With r2SCAN ΔSCF on r2SCAN+rVV10 geometries, we obtain for an F atom (bonded to C; one of 3 alike) of intact adsorbed CF3COOH on hydroxyl-covered monoclinic HfO2(-111) with OH densities of 2.3 nm⁻² (terminal) and 2.3 nm⁻² (bridging) (adsorbate coverage of 0.76 per nm²) (remark: its lab check passed, but had no case like this; at best metastable, as a reacted form is lower; a bond of the surface opens) a F 1s core ionization energy (relative to the vacuum level of the surface with no adsorbate, calibrated using one experimental peak) of 692.68 eV.

Calculations on a surface F atom (bonded to Al; accepting an H bond from O; 0.4 Å above the adsorbate-free surface's top heavy atom) beside intact adsorbed H2O on amorphous Al2O3 surface at a coverage of 7.2 F atoms per nm² (adsorbate coverage of 0.90 per nm²) with HSE06 ΔSCF on r2SCAN+rVV10 geometries (remark: its lab check passed, but had no case like this; one small patch, and a learned potential made the glass; the surface is metastable, as it has a lower form; a bond of the surface opens) yield a F 1s core ionization energy (relative to the vacuum level of the surface with no adsorbate, calibrated using one experimental peak) of 691.59 eV.